First-principles data

(11-20)-oriented GaAlNAs surface (space group R3m), 5.3 Å film by DFT (PBE) -> surface energy γ 0.4 J/m2